At the r2SCAN + spin-orbit coupling level, Al4 Co5 Nb1 (P4/mmm, No. 123) shows a magnetic anisotropy constant of 0.17 MJ/m³ and a magnetic anisotropy energy of 0.032 meV per magnetic atom.
At the r2SCAN + spin-orbit coupling level, Ni5 Pd1 (Cmmm, No. 65) shows a magnetic anisotropy constant of 0.0068 MJ/m³ and a magnetic anisotropy energy of 0.0006 meV per magnetic atom.
According to r2SCAN + spin-orbit coupling, Fe5 Ni7 (C2/m, No. 12) has a magnetic anisotropy constant of 0.47 MJ/m³, a magnetic anisotropy energy of 0.033 meV per magnetic atom, a magnetic anisotropy field of 0.69 T, a magnetic hardness parameter of 0.45 and a bound on the energy product of 558 kJ/m³.
According to r2SCAN + spin-orbit coupling, LiGdPdSn (F-43m) has a magnetic anisotropy constant of -0.56 MJ/m³ and a magnetic anisotropy energy of -0.27 meV per magnetic atom.
At the r2SCAN + spin-orbit coupling level, B4 C3 Fe4 Y3 (I4/mmm, No. 139) shows a magnetic anisotropy constant of -0.72 MJ/m³ and a magnetic anisotropy energy of -0.19 meV per magnetic atom.
According to r2SCAN + spin-orbit coupling, Au1 Fe1 Y2 (P4/mmm, No. 123) has a magnetic anisotropy constant of -0.59 MJ/m³ and a magnetic anisotropy energy of -0.33 meV per magnetic atom.
According to r2SCAN + spin-orbit coupling, Ir1 Si1 V1 (Pnma, No. 62) has a magnetic anisotropy constant of 0.87 MJ/m³ and a magnetic anisotropy energy of 0.23 meV per magnetic atom.
According to r2SCAN + spin-orbit coupling, Cr2N (chromium heminitride) (Pbcn, No. 60) has a magnetic anisotropy constant of 0.11 MJ/m³ and a magnetic anisotropy energy of 0.010 meV per magnetic atom.
At the r2SCAN + spin-orbit coupling level, Ge3 Mn1 V12 (Pmmm, No. 47) shows a magnetic anisotropy constant of 0.013 MJ/m³ and a magnetic anisotropy energy of 0.017 meV per magnetic atom.
According to r2SCAN + spin-orbit coupling, Pd2 Pt9 V1 (P4/mmm, No. 123) has a magnetic anisotropy constant of 1.52 MJ/m³ and a magnetic anisotropy energy of 1.7 meV per magnetic atom.
At the r2SCAN + spin-orbit coupling level, Fe1 Sc6 Te2 (P-62m, No. 189) shows a magnetic anisotropy constant of -0.10 MJ/m³ and a magnetic anisotropy energy of -0.13 meV per magnetic atom.
According to r2SCAN + spin-orbit coupling, Fe3CoRh2 (Cmmm) has a magnetic anisotropy constant of 0.0058 MJ/m³ and a magnetic anisotropy energy of 0.0007 meV per magnetic atom.
According to r2SCAN + spin-orbit coupling, Cu1 Ni1 Pt2 (P4/mmm, No. 123) has a magnetic anisotropy constant of -1.84 MJ/m³ and a magnetic anisotropy energy of -0.61 meV per magnetic atom.
At the r2SCAN + spin-orbit coupling level, Pd11 V1 (Cmmm, No. 65) shows a magnetic anisotropy constant of 0.34 MJ/m³ and a magnetic anisotropy energy of 0.38 meV per magnetic atom.
According to r2SCAN + spin-orbit coupling, Br6 Li2 Ru1 (P-31m, No. 162) has a magnetic anisotropy constant of 0.38 MJ/m³ and a magnetic anisotropy energy of 0.53 meV per magnetic atom.
According to r2SCAN + spin-orbit coupling, Mn5 Rh1 (Amm2, No. 38) has a magnetic anisotropy constant of 0.17 MJ/m³ and a magnetic anisotropy energy of 0.018 meV per magnetic atom.